DFT results

We ran DD-PBE0 on HSE06 geometries on a Mo atom occupying an In lattice site paired with a Si atom occupying an In lattice site in cubic In2O3 (charge +2, spin 1, on the In site with 6 O at a mean 2.19 Å and the In site with 6 O at a mean 2.19 Å, about C1 symmetry, nucleus: In with 6 O at 2.13 to 2.29 Å, 3.34 Å from the atom with the most spin) and found that its quadrupolar coupling constant CQ of ¹¹⁵In is 114 MHz and its Voronoi atomic spin population ρ is 0.010 electrons.
When a free-standing (0001) film of 7 cation layers cut from wurtzite (P63mc) ZnO (2×2 cell, with 2 × (OH⁻ added on the positive face and H⁺ added on the negative face), doped with 1 Ca for Zn per 36 Å² cell, dopants in the middle layers) is calculated with PBEsol on r2SCAN+rVV10 geometries (remark: not checked against measurements; sensitive to the arrangement of H; its sign can depend on which middle layer the dopants took), the change in vacuum-level offset upon doping (positive-polarization face minus negative-polarization face) is -0.15 eV.